First-principles data

Within r2SCAN-D4//PBE0-D3(BJ), the gas-phase reaction SnH3(SMe) → SnH2 + MeSH (remark: not checked against measurements) is found to have a ΔH^‡(298 K), single step of 152.0 kJ mol⁻¹.

Within r2SCAN-D4//PBE0-D3(BJ), the gas-phase reaction LaMe3 + H2O → LaMe2(OH) + CH4 (remark: not checked against measurements; the reactants first form a complex; the barrier from the reactants' complex may be much higher) is found to have an enthalpy of activation, ΔH‡, at T = 298 K for a single step, with separated reactants as the zero of enthalpy of -82.4 kJ mol⁻¹.

the gas-phase reaction Ir(acac)3 → Ir(acac)2(CH3) + CH3C(O)CHCO (acac: acetylacetonate) was studied in ωB97M-V//PBE0-D3(BJ) (remark: this method missed its lab check on main-group barriers; a bond opens before this saddle, over an unknown barrier), where its ΔH‡_298 (single step) equals 375.2 kJ mol⁻¹.

Within r2SCAN-D4//ωB97X-D3(BJ), the gas-phase abstraction Rh(C2H4)2(acac) + OH → Rh(CH3C(O)CHC(CH2)O)(C2H4)2 + H2O (acac: acetylacetonate) (remark: the same calculation in ωB97M-V missed its lab check on activation energies) is found to have an enthalpy of activation at 298 K (doublet pathway, from separated reactants) of -27.4 kJ mol⁻¹.

Within ωB97M(2)//PBE0-D3(BJ), the gas-phase reaction CH2CHI → C2H2 + HI (remark: the same calculation in ωB97M-V missed its lab check on main-group barriers) is found to have a ΔH‡_298 (single step) of 279.1 kJ mol⁻¹.

Within r2SCAN-D4//ωB97X-D3(BJ), the insertion reaction BCl3 + SiCl2 → BCl2SiCl3 in the gas phase (remark: the same calculation in ωB97M-V missed its lab check on activation energies) is found to have a ΔH‡(298 K) relative to separated reactants on the singlet surface of -6.9 kJ mol⁻¹.

the gas-phase reaction Ge(NiPr2)4 → GeH(NiPr2)3 + iPrN=CMe2 was studied in r2SCAN-D4//PBE0-D3(BJ) (remark: not checked against measurements), where its ΔH^‡(298 K), single step equals 239.6 kJ mol⁻¹.

Within RPBE//PBE0-D3(BJ), the gas-phase reaction cyclo[C(CH3)(SiH3)CHCHCHCH] → cyclo[C(CH2)CHCHCHCH] + SiH4 (remark: the same calculation in ωB97M-V missed its lab check on main-group barriers) is found to have a ΔH‡_298 (single step) of 267.0 kJ mol⁻¹.

Within ωB97M(2)//PBE0-D3(BJ), the gas-phase reaction GaH2(SH) → GaH + H2S (remark: not checked against measurements) is found to have a ΔH^‡(298 K), single step of 245.1 kJ mol⁻¹.

Within PBE0-D3(BJ), the gas-phase reaction GaCl2(StBu) → GaCl2(SH) + Me2C=CH2 (remark: not checked against measurements) is found to have a ΔH^‡(298 K), single step of 191.1 kJ mol⁻¹ and a ΔS‡ (298 K, 1 bar), one step of 28 J/(mol K).

Within PW6B95-D3(BJ)//ωB97X-D3(BJ), the gas-phase reaction Si(CH3)2(N(CH3)2)2 + SiH(OSiH3)3 → Si(CH3)2(N(CH3)2)(Si(OSiH3)3) + HN(CH3)2 (second reactant: a molecular model of a hydride; surface modeled: silica) (remark: not checked against measurements) is found to have a ΔH‡(298 K) relative to separated reactants on the singlet surface of 180.8 kJ mol⁻¹.

the gas-phase reaction Al(N(CH3)2)2(CH3O) → AlH(N(CH3)2)(CH3O) + CH3NCH2 was studied in r2SCAN-D4//PBE0-D3(BJ) (remark: the same calculation in ωB97M-V missed its lab check on main-group barriers; the saddle lies below the separated products), where its ΔH‡_298 (single step) equals 160.1 kJ mol⁻¹.

the gas-phase reaction GeMe3(NMe2) → GeHMe3 + MeN=CH2 was studied in r2SCAN-D4//PBE0-D3(BJ) (remark: not checked against measurements), where its ΔH^‡(298 K), single step equals 318.7 kJ mol⁻¹.

Within PBE0-D3(BJ)//ωB97X-D3(BJ), the gas-phase oxygen transfer Ir(acac)(CO) + N2O → IrO(acac)(CO) + N2 (acac: acetylacetonate) (remark: the same calculation in ωB97M-V missed its lab check on activation energies; strong spin-orbit coupling is left out) is found to have a ΔH‡(298 K) relative to separated reactants on the singlet surface of 19.3 kJ mol⁻¹.

the gas-phase addition WO2Cl2 + SiH4 → W(SiH3O)(OH)Cl2 was studied in PBE0-D3(BJ)//ωB97X-D3(BJ) (remark: not checked against measurements; strong spin-orbit coupling is left out), where its ΔH‡(298 K) relative to separated reactants on the singlet surface equals 188.5 kJ mol⁻¹.

Within r2SCAN-D4//ωB97X-D3(BJ), the gas-phase reaction WF6 + SiH3OSiOSiH3 → W(SiF(OSiH3)2)F5 (second reactant: a molecular model of a twofold Si, which is a silylene; surface modeled: silica) (remark: not checked against measurements) is found to have a ΔH‡(298 K) relative to separated reactants on the singlet surface of -8.3 kJ mol⁻¹.

Within PW6B95-D3(BJ)//ωB97X-D3(BJ), the gas-phase protolysis Ir(EtCp)(cod) + HCl → Ir(cod)Cl + EtCpH (EtCpH: 1-ethylcyclopentadiene, cod: 1,5-cyclooctadiene) (remark: the same calculation in ωB97M-V missed its lab check on activation energies; the saddle lies below the separated products) is found to have a ΔH‡(298 K) relative to separated reactants on the singlet surface of 89.4 kJ mol⁻¹.

Within ωB97M(2)//PBE0-D3(BJ), the gas-phase reaction In(OMe)3 + H2O → In(OH)(OMe)2 + MeOH (remark: not checked against measurements; the saddle lies below the separated products; the reactants first form a complex; the barrier from the reactants' complex may be much higher) is found to have an enthalpy of activation, ΔH‡, at T = 298 K for a single step, with separated reactants as the zero of enthalpy of -53.5 kJ mol⁻¹.

the gas-phase reaction In(tBu)3 → InH(tBu)2 + Me2C=CH2 was studied in r2SCAN-D4//PBE0-D3(BJ) (remark: not checked against measurements), where its ΔH^‡(298 K), single step equals 131.6 kJ mol⁻¹.

the gas-phase reaction In(NEtMe)3 + NH3 → In(NH2)(NEtMe)2 + HNEtMe was studied in PBE0-D3(BJ) (remark: not checked against measurements; the saddle lies below the separated products; the reactants first form a complex; the barrier from the reactants' complex may be much higher), where its enthalpy of activation, ΔH‡, at T = 298 K for a single step, with separated reactants as the zero of enthalpy equals -38.5 kJ mol⁻¹ and its single-step activation entropy from isolated reactants at T = 298 K, p = 1 bar equals -162 J/(mol K).

the gas-phase reaction Ti(NMe2)3(OEt) → Ti(NMe2)3(OH) + C2H4 was studied in ωB97M(2)//PBE0-D3(BJ) (remark: not checked against measurements), where its ΔH^‡(298 K), single step equals 271.1 kJ mol⁻¹.

gas-phase abstraction from IrF6 by atomic hydrogen to form IrF5 and HF was studied in r2SCAN-D4//ωB97X-D3(BJ) (remark: the same calculation in ωB97M-V missed its lab check on activation energies; spin-contaminated; part of the path wasn't followed, so the barrier may be higher; strong spin-orbit coupling is left out), where its enthalpy of activation at 298 K (triplet pathway, from separated reactants) equals -18.8 kJ mol⁻¹.

Within optB88-vdW//ωB97M-V, the gas-phase reaction CH3CH(CH3)NCCH2 → CH3CHCH2 + CH2CNH (remark: the same calculation in ωB97M-V missed its lab check on main-group barriers) is found to have a ΔH‡_298 (single step) of 221.3 kJ mol⁻¹.

the gas-phase reaction SiCl3OCH(CH2N(CH3)2)(CH3) → CH3N(CH3)CH2C(CH3)O + SiHCl3 was studied in r2SCAN+rVV10//PBE0-D3(BJ) (remark: the same calculation in ωB97M-V missed its lab check on main-group barriers), where its ΔH‡_298 (single step) equals 234.6 kJ mol⁻¹.